| formula | system | method | remark | result |
|---|---|---|---|---|
| H loss from SiH4* to give SiH3* and H* on the Si-terminated (110) facet of Mo3Si already carrying 17.7 Si adatoms per nm² | cell cross-section 1.35 nm^2 | optB88-vdW//rev-vdW-DF2 | the same calculation in rev-vdW-DF2 missed its lab check on clean surfaces' barriers; the surface itself rearranges; the layer rearranges into a lower form than its reference; the saddle has no imaginary mode on a rigid slab; the search may have missed a lower arrangement of the layer | activation barrier for the back reaction starting from separately adsorbed products 1.33 eV |
| dissociation of adsorbed H2 into 2 adsorbed H atoms on Mo(110) at an EtCp coverage of 2.3 nm⁻² | cell cross-section 1.75 nm^2 | harmonic transition-state theory on rev-vdW-DF2 | this method missed its lab check on clean surfaces' barriers; the saddle has no imaginary mode on a rigid slab; the saddle is mainly another motion than the bond's breaking | base-10 logarithm of the per-site reverse rate constant in s⁻¹ at 300 °C and unit coverages 1.8; log10 of the reactive sticking coefficient at 300 °C, neglecting site blocking by the layer -1.0 |